PET-OMat-S (machine-learned potential) gives monoclinic CaPt3ZnAl (space group P2/m) (remark: without LO-TO splitting) a highest-frequency Γ mode without LO–TO splitting of 324 cm-1.

DFT-PBEsol gives LaPtIn3 (space group I4mm) a lowest zone-center optical phonon frequency (negative if imaginary) of 30.25 cm-1.

DFT-PBEsol gives tetragonal MgTiCu2 (space group P4/mmm) a compression modulus of 98 GPa.

rVV10 predicts that CdI2-type GeI2 (space group P-3m1) (+1.5% biaxial strain in the (0001) plane) has an E(ε) − E(0) of 2.173 meV atom⁻¹ and a mean in-plane stress σ∥ (positive = tensile) of 0.624 GPa.

DFT-PBEsol predicts that Mg3Pd3Zn2 (space group Immm) has a compression modulus of 104 GPa.

hybrid DFT (HSE06) predicts that SrMn2F6 (space group P-31m) (remark: without LO-TO splitting) has a highest-frequency Γ mode without LO–TO splitting of 415 cm-1.

MS-PBEl predicts that YMnPb (space group P63/mmc) has a calculated band-gap energy of 0.0 eV.

DFT (r2SCAN) gives hexagonal KAuI2 (potassium diiodoaurate) (space group P6_3/mmc) a direction-averaged hole mass mh (harmonic mean) of 1.387 m₀.

MS0 gives tetragonal Mg2YFe2 (space group I4/mmm) a volume per atom of 20 Å³ per atom.

r2SCAN+D3(BJ) predicts that monoclinic TiS3 (titanium trisulfide) (space group P2_1/m) has a mean interatomic distance between titanium and its 8 nearest neighbouring atoms of 2.515 Å.

DFT (LDA) gives monoclinic GaAl3P3Sb (space group Cm) (uniaxial strain ε = -2% along [010]) (remark: doubtful: the gap is so narrow that the bands may be crossed or inverted) a calculated lowest direct bandgap of 0.075 eV.

PBEsol+DMFT gives monoclinic CoPtCu10 (space group C2/m) a highest long-lived on-site d-electron moment in the paramagnetic (PM) phase of 1.485 Bohr magnetons, a largest instantaneous d-electron local moment of 1.768 Bohr magnetons and a quasiparticle mass enhancement factor m*/mb of 4.021.